At the DFT-HSE06 level, a vacant Al site near the interface of SiO₂ on both polar faces of Al₀.₂₅Ga₀.₇₅N (0.6 Å into the Al0.25Ga0.75N from interface 1, the metal face, (0001), of Al0.25Ga0.75N against SiO2, at a site bonded to 3 N + 1 O) (remark: one site in one model; this method missed its lab check) shows an A_iso(14N) of the atom with the highest spin population, q = -2 of 33.5 MHz.
At the DFT-HSE06 level, interstitial H near Si₃N₄ on polar GaN faces (amorphous Si₃N₄ side of interface 1, 5.0 Å in, GaN Ga face (0001), bonds to 1 N when q = +1, to 1 Si when q = -1) (remark: one site in one model; this method missed its lab check) shows an A_iso(14N) of the atom with the highest spin population, q = 0 of 31.3 MHz.
At the DFT-HSE06 level, a Ga vacancy with added H near the interface of Si$_{3}$N$_{4}$ on the polar faces of Al$_{0.25}$Ga$_{0.75}$N (depth 3.2 Å in Al$_{0.25}$Ga$_{0.75}$N from interface 1 between metal-polar (0001) Al$_{0.25}$Ga$_{0.75}$N and Si$_{3}$N$_{4}$) (remark: one site in one model; this method missed its lab check) shows an A_iso(14N) of the atom with the highest spin population, q = 0 of 16.7 MHz.
At the DFT-HSE06 level, an O vacancy plus N close to the interface between amorphous SiO₂ and β-phase Ga₂O₃(-201) (β-Ga₂O₃, 1.0 Å from interface 1) (remark: one site in one model; the passivant doesn't stay bonded at the defect; this method missed its lab check) shows an A_iso(14N) of the atom with the highest spin population, q = +4 of 16.2 MHz.
According to DFT-HSE06, nitrogen substituting for oxygen together with added hydrogen near the amorphous Al₂O₃/amorphous InGa₃Zn₂O₈ interface (in the amorphous InGa₃Zn₂O₈, 6.3 Å away from interface 1) (remark: one site in one model; this method missed its lab check) has an A_iso(14N) of the atom with the highest spin population, q = +1 of 37.3 MHz.
According to DFT-HSE06, V_Ga near the HfO₂/GaN(0001) interface (6.1 Å into GaN from interface 1, Ga-polarity (0001) face of GaN touching HfO₂, 4 bonds to N) (remark: one site in one model; the defect moves or rebonds away from this site; this method missed its lab check) has an A_iso(14N) of the atom with the highest spin population, q = +2 of 66.8 MHz.
According to DFT-HSE06, nitrogen substituting for oxygen together with added hydrogen near the amorphous Al₂O₃/amorphous InGaZnO₄ interface (in the amorphous InGaZnO₄, 6.5 Å away from interface 1) (remark: one site in one model; the passivant doesn't stay bonded at the defect; this method missed its lab check) has an A_iso(14N) of the atom with the highest spin population, q = +3 of 32.7 MHz.
According to DFT-HSE06, a Ga vacancy with added H near the interface of Al2O3 on GaN(0001) (3.4 Å into the GaN from interface 1, the Ga face, (0001), of GaN against Al2O3) (remark: one site in one model; the defect moves or rebonds away from this site; this method missed its lab check) has an A_iso(14N) of the atom with the highest spin population, q = +3 of 38.6 MHz.